Computed values

HSE06+D3(BJ) predicts that aluminium sulfide (Al2S3) (space group Cmc21) has a bulk modulus of 52 GPa. DFT-PBEsol gives Sn2Au2PdSb2 (space group C2/m) a volume of 22.8 Å³/atom. DFT-PBEsol predicts that Al2Fe3 (space group Fdd2) has a magnetic moment of 1.20 μB/atom. DFT-PBEsol predicts that a neutral N-site vacancy (site 2 of 4) in ordered W0.75Mo1.25N (space group Pmm2) (24-atom supercell) has a density of states within about 0.4 eV of the Fermi level of 0.569 states/eV per atom.